gaseous CH2NH2, name: aminomethyl radical
functional: G0W0@ωB97X-D3(BJ)//ωB97X-D3(BJ)
remark: not checked against measurements
binding energy of the occupied level numbered 7 from the HOMO, degenerate sets counted once: 15.9 eV
binding energy of the occupied level numbered 8 from the HOMO, degenerate sets counted once: 18.0 eV
binding energy of the occupied level numbered 9 from the HOMO, degenerate sets counted once: 20.9 eV
binding energy of the occupied level numbered 10 from the HOMO, degenerate sets counted once: 21.6 eV
binding energy of the occupied level numbered 11 from the HOMO, degenerate sets counted once: 28.5 eV

the aqueous equilibrium [MoO2(C3H2O4)(OH)(H2O)]⁻ + C3H4O4 ⇌ [MoO2(C3H2O4)(C3H3O4)(H2O)]⁻ + H2O, ligand, in any protonation state: malonate
functional: r2SCAN-D4/SMD//B3LYP-D4 with no outer waters
remark: not checked against measurements, and ωB97M-V/SMD's mean absolute error on binding constants is 9.3 log units
log10(K_eq) at T = 25 °C: 0.1